{"formula": "ScTi3Bi2P2", "sg": "P3m1", "case": "P3m1 site ordering, fraction of unlike pairs = 26%", "xc": "r2SCAN+SOC", "remark": "doubtful: a label or description may not fit the structure that was computed", "formation energy from the elements [eV/atom]": -0.93}
{"formula": "TiFe5", "sg": "F-43m", "xc": "SevenNet-l3i5 (machine-learned potential)", "formation energy from the elements [eV/atom]": -0.16}
{"formula": "HfSiC2", "sg": "P3m1", "xc": "DFT-PBEsol", "formation energy from the elements [eV/atom]": -0.07}
{"formula": "Fe2NiZnP", "sg": "P4/mmm", "xc": "SOGGA", "remark": "not the ground state", "formation energy from the elements [eV/atom]": 0.21}
{"formula": "Cs5AgAs2", "sg": "R-3m", "xc": "DFT (r2SCAN)", "formation energy from the elements [eV/atom]": -0.46}
{"formula": "MgCd3O4", "sg": "Cmmm", "case": "Immm order", "xc": "hybrid DFT (HSE06)", "formation energy from the elements [eV/atom]": -1.42}
{"formula": "SrBa3Ti4O12", "sg": "Amm2", "xc": "rSCAN", "remark": "doubtful: it includes the strain energy of another functional's geometry", "formation energy from the elements [eV/atom]": -3.47}
{"formula": "Ba4Mg3Cu", "sg": "P4/mmm", "xc": "DFT (r2SCAN)", "formation energy from the elements [eV/atom]": 0.01}